Computed values

PBEsol on r²SCAN+rVV10 geometries run on freestanding (110)-oriented rutile TiO2 (P42/mnm) film 6 cation layers thick, 2×1 lateral cell (38 Å²), no adsorbates, 1 substitutional Zn at Ti sites and 1 V_O, dopants in the subsurface cation layer (remark: not checked against measurements) finished: solution energy (taking up wurtzite ZnO and giving off rutile TiO2) = 1.755 eV per Zn, doping-induced shift of the dopant-side vacuum level relative to the far-side vacuum level = 0.45 eV
PBEsol + Kubo-Greenwood run on a-Ru36W54N10, quenched from the melt, no thermal motion (remark: the same calculation in r2SCAN missed its lab check on glasses; a learned potential made the glass) finished: ρ_res = 131 uOhm cm
ωB97M-V//r²SCAN+rVV10 run on O2 adsorbed on α-cristobalite SiO2(101) with 4.9 Si-H per nm², associative (non-dissociative) adsorption at 0.61 nm⁻² (remark: not checked against measurements; at best metastable, as a reacted form is lower in r2SCAN+rVV10) finished: adsorption energy (negative if bound) = -0.13 eV
PBE0-D3(BJ)/SMD//B3LYP-D4 with no outer waters run on reaction [Cd(C2H3N3)(H2O)5]²⁺ + C2H3N3 ⇌ [Cd(C2H3N3)2(H2O)4]²⁺ + H2O in aqueous solution, ligand, in any protonation state: 1,2,4-triazole (remark: the same calculation in ωB97M-V/SMD missed its lab check; the method's mean absolute error on like measurements is 10.0 log units) finished: log stability constant (log₁₀ K) at 25 °C = 0.6
r²SCAN+rVV10 run on substitutional F at the S site in a freestanding 2H-WS2 monolayer under a tensile biaxial strain of 4% (remark: a lower bound, as the guest's own compounds aren't counted; not checked against measurements) finished: formation energy at q = 0 under tungsten-rich conditions with F2 gas as the fluorine source = -1.35 eV, formation energy at q = 0 under sulfur-rich conditions with F2 gas as the fluorine source = -0.16 eV
PBE0-D3(BJ)/SMD//B3LYP-D4 with no outer waters run on aqueous conversion of [Ba(C6H5O7)(H2O)5]⁻ (distorted dodecahedral, singlet, ligand bound by 1 alcohol OH and 2 carboxyl O, protonated at coordinated alcohol O) to [Ba(C6H5O7)(H2O)4]⁻ (capped trigonal prismatic, singlet, ligand bound by 1 alcohol OH and 2 carboxyl O, protonated at coordinated alcohol O), balanced by liquid water; ligand, in any protonation state: citrate (remark: not checked against measurements) finished: standard free energy change ΔG° at 25 °C = 3.3 kJ/mol
r²SCAN+rVV10 run on BN (P63/mmc), layered hexagonal phase, uniaxial tensile stress along [2-1-10], transverse stresses relaxed finished: length of the most stretched B–N bond at 12.5% tensile strain = 1.562 angstrom, length of the most stretched B–N bond at 15% tensile strain = 1.589 angstrom, length of the most stretched B–N bond at 17.5% tensile strain = 1.617 angstrom, length of the most stretched B–N bond at 18.8% tensile strain = 1.631 angstrom, length of the most stretched B–N bond at 20% tensile strain = 1.645 angstrom, length of the most stretched B–N bond at 22.5% tensile strain = 1.674 angstrom
DD-PBE0 on r²SCAN geometries run on Ge interstitial in a-Si4O5N2, q = 0, ensemble mean over amorphous models, lowest-energy site in each (remark: not checked against measurements; a learned potential made the glass) finished: solution energy with a gas-phase Ge atom as reference = -2.38 eV
rev-vdW-DF2 run on Al(N(CH3)2)2(iPr-amd) adsorbed on Al-terminated NiAl(100), iPr-amd: N,N'-diisopropylacetamidinate (remark: this method missed its lab check) finished: adsorption energy E_ads (negative = bound) = -3.00 eV, formation energy relative to Al(s), CH4(g), NH3(g) and H2(g) = 5.77 eV
optB86b-vdW run on 4-layer stack of WSi2N4 in AbBcBbA BcCaCcB AbBcBbA BcCaCcB stacking, registry given bottom first, anions in caps (remark: not checked against measurements; this method probably binds layers somewhat too strongly) finished: binding energy per interface between layers = 27.57 meV Å⁻²
r²SCAN ΔSCF on r²SCAN+rVV10 geometries run on uncovered (110) face of molybdenum, Br atom (bonded to Ti, and to 2 Mo of the surface; one of 2 alike) of intact adsorbed TiBr4, adsorbed at a surface density of 0.89 × 10¹⁴ per cm² (remark: its lab check passed, but had no case like this; partly dissociated, with a bond stretched by over 18%; at best metastable, as a reacted form is lower) finished: binding energy of the Br 3d5/2 photoemission line (zero at the Fermi level, calibrated using one measured line) = 69.73 eV
rev-vdW-DF2 run on (CH3)2NNH2* → CH3N(CH2)NH2* + H* on Ru(0001) with 1.3 1,5-cyclooctadiene molecules per nm² preadsorbed, 1.59 nm² cell, cod: 1,5-cyclooctadiene (remark: this method missed its lab check on clean surfaces' barriers; the clean surface's cell may differ in width) finished: ETS(covered) − ETS(clean), both relative to the gas phase = 0.46 eV
DFT (r2SCAN) run on non-crystalline In-Zn oxide of metal composition In:Zn = 1:5, Zn atom (bonded to 4 O; 3.87 Å from the defect) at an O vacancy holding two H (charge 0; as two H on metals; the missing O was bonded to 4 Zn; nearest metals Zn at 1.9 Å, Zn at 1.9 Å, Zn at 2.3 Å, Zn at 2.4 Å and Zn at 3.1 Å) (remark: not checked against measurements; a learned potential made the glass; with the core hole its sign may differ) finished: initial-state chemical shift of the Zn 1s binding energy from its mean in the defect-free film = 0.43 eV, initial-state chemical shift of the Zn 1s XPS binding energy from the same atom's defect-free value = -0.04 eV
r²SCAN+rVV10 run on polar orthorhombic (Pca21) HfO2 with Sr on 3.12% of the cation sites and Mo on 3.12% of the cation sites, zero stress, one Hf30SrMoO64 special quasirandom structure (SQS) finished: effective coordination number of Sr = 6.8, average bond length of Sr = 2.376 angstrom, effective coordination number of Hf = 6.7, average bond length of Hf = 2.129 angstrom, effective coordination number of Mo = 6.0, average bond length of Mo = 1.963 angstrom
a mean-field microkinetic model on RPBE//rev-vdW-DF2 (worse than guessing on published processes) run on thermal ALD of Cu on Cu(111) from Cu(P(CH3)3)(acac), then O2, then NH3, doses: 10 Pa for 2 s then 100 Pa for 10 s then 100 Pa for 10 s, with 5 s purges, acac: acetylacetonate (remark: this model missed its lab check; the model has no sink for the precursor's carbon, so any that stays limits growth; saturation is unsure, as dense layers rebuild the surface; no growth of Cu; that may be false, as this functional puts deposition too far uphill) finished: net GPC (Cu, 300 °C) = 0.00 atoms/nm², net GPC (Cu, 400 °C) = 0.00 atoms/nm²
HSE06 on r²SCAN+rVV10 geometries run on polar o-ZrO2 with 6.25% of the cations replaced by Sn, epitaxially strained to the (001) plane of the polar phase at 0% biaxial strain, in its own lowest-energy orientation, single Zr30Sn2O64 SQS (remark: not checked against measurements) finished: relative energy (polar Pca2_1 film = 0) = 0.0 meV per formula unit
DD-RSH-CAM run on luzonite Ga0.75Al0.25As (P-43m), point defect Si_i, alloy with an ordered atomic arrangement (remark: the guest may have taken a host atom's site) finished: shortest Si–As bond length, q = +4 = 2.36 angstrom
DFT (r2SCAN) run on monoclinic (P21/c) Hf0.25Zr0.75O2 with Ba on 3.12% of the cation sites and compensating vacancies on 1.56% of the O sites, stress-free, one quasi-random Zr24Hf7BaO63 cell (remark: not checked against measurements) finished: theoretical electronic band gap (counting any defect levels) = 4.21 eV
HSE06 (relaxed in HSE06) run on fluorine interstitial in a-In2O3, at a site where it rests at charge -1 as a fluoride ion, with F bonded to In at 2.20 Å, In at 2.27 Å, In at 2.45 Å, In at 2.48 Å, Fermi level at the conduction band minimum, against ½F2 (remark: a learned potential made the glass; not checked against measurements; one site in one model) finished: defect formation energy, q = -1 = -2.41 eV
binary-encounter-Bethe (BEB) theory on G0W0 levels//ωB97X-D3(BJ) run on gaseous SbH, name: antimony monohydride (remark: not checked against measurements) finished: kiz (Maxwellian, Te = 2 eV) = 5.1e-16 m³/s, kiz (Maxwellian, Te = 3 eV) = 3.1e-15 m³/s, kiz (Maxwellian, Te = 5 eV) = 1.5e-14 m³/s, kiz (Maxwellian, Te = 10 eV) = 5.9e-14 m³/s
r²SCAN on HSE06 geometries run on diamond (C), (Mg_C–Ge_C) defect complex, charge -1, spin 1/2, about Cs symmetry, nucleus: Ge with 4 C at 1.86 to 2.01 Å and 1 Mg at 2.25 Å, part of the defect, 2.01 Å from the atom with the most spin (remark: the isotropic part lacks core polarization) finished: a_iso(⁷³Ge) = -7.12 MHz, anisotropic ⁷³Ge hyperfine coupling constant b (A∥ = a + 2b) = -1.23 MHz
rev-vdW-DF2 run on SiH3SiH2SiH2(ads) on Si-terminated t-MoSi2(112) (Br precoverage = 6.5 nm⁻²), 1.24 nm² of surface per periodic cell (remark: this method missed its lab check on clean surfaces; the surface itself rearranges; the layer rearranges into a higher form than its reference, and a lower one may exist; the layer has a lower arrangement that the search missed) finished: formation energy ΔEf with respect to gaseous SiH4 and H2 = -0.14 eV, E_ads − E_ads(clean surface), positive if weaker = 0.88 eV
ωB97M-V/SMD//B3LYP-D4 run on Si-Si ring-bond scission of SiH2-SiH2 in cyclic SiH2(SiH2)5 by F⁻ in water (a-Si cluster model), explicit solvation by 3 further H2O, 1 mol dm⁻³ etchant, by an associative mechanism (remark: this method missed its lab check) finished: Gibbs free energy of the reactant complex relative to the separated reactants at 25 °C = 30.1 kJ/mol, Gibbs free energy change at 25 °C from the separated reactants to transition state 1 (Si-F bond-forming step) = 54.3 kJ/mol, free energy of intermediate 1 (adduct) at 25 °C with respect to the separated reactants = 49.9 kJ/mol, Gibbs energy of the 2nd intermediate with respect to the infinitely separated reactants at 25 °C (bond ruptured, new group attached to the centre) = 80.8 kJ/mol, Gibbs energy at 25 °C of the third reaction intermediate (bond broken, new group bonded to the center) minus that of the separated reactants = 80.4 kJ/mol, ΔG(TS4) vs. separated reactants (H transfer, 25 °C) = 92.4 kJ/mol
DFT (r2SCAN) run on zinc-blende ZnS, point defect Pb_Zn, energetically preferred configuration in each charge state (remark: not checked against measurements) finished: V_rel (q = 0) = 24.1 Å³, slope of the defect formation energy versus biaxial strain in the (001) plane (tensile positive) for charge state 0 = -95 meV/%, ∂E_form/∂ε for [110] uniaxial loading with free lateral relaxation, tensile strain positive, charge 0 = -49 meV/%